Simulation summary

splitting of surface-bound CH3OH into surface-bound CH3O and one hydrogen adatom on the silicon/titanium-terminated (131) face of C54 TiSi2 (a-axis shortest, c-axis longest) by rev-vdW-DF2 → d(O–H) at the transition state for the bond being cleaved 1.32 Å, absolute value of the transition-state imaginary frequency, frozen slab 1245 1/cm, q_ads(TS), net Bader charge -0.42 e, ΔE_ZPE‡ for the forward reaction -0.20 eV
acac* + HCOOH* → Hacac* + HCOO* on Rh(100), Hacac: acetylacetone (enol), acac: acetylacetonate by rev-vdW-DF2 → d(O–H) at the transition state for the bond being cleaved 1.21 Å, O···H distance in the TS geometry (bond making) 1.22 Å, absolute value of the transition-state imaginary frequency, frozen slab 522 1/cm, q_ads(TS), net Bader charge -0.84 e, ΔE_ZPE‡ for the forward reaction -0.07 eV
conversion of adsorbed CH3CH2OH to adsorbed CH3CH2O plus adsorbed hydrogen on Ru(0001) covered beforehand by 1.3 DMPD per nm², 1.59 nm² cell, dmpd: 2,4-dimethylpentadienyl by rev-vdW-DF2 → d(O–H) at the transition state for the bond being cleaved 1.42 Å, absolute value of the transition-state imaginary frequency, frozen slab 1146 1/cm, q_ads(TS), net Bader charge -0.41 e, ΔE_ZPE‡ for the forward reaction -0.23 eV
bond-breaking step H2O* → OH* + H* on oxygen-precovered iridium (211), 9.1 O nm⁻², in-plane cell area 1.09 nm² by rev-vdW-DF2 (remark: the layer has a lower arrangement that the search missed; the search may have missed a lower arrangement of the layer) → d(O–H) at the transition state for the bond being cleaved 1.60 Å, absolute value of the transition-state imaginary frequency, frozen slab 501 1/cm, q_ads(TS), net Bader charge -0.16 e, ΔE_ZPE‡ for the forward reaction -0.16 eV